DFT results

Compound  Case  Functional  Remark  +3/+2 transition level above the VBM of bixbyite In2O3 [eV]  +2/+1 transition level above the VBM of bixbyite In2O3 [eV]
Al on In's site with added H near the interface of amorphous Al2O3 on bixbyite In2O3(001)  6.6 Å into the bixbyite In2O3 from interface 1  HSE06  one site in one model; a metastable level; its depth differs with its charge; this method missed its lab check  1.39  0.17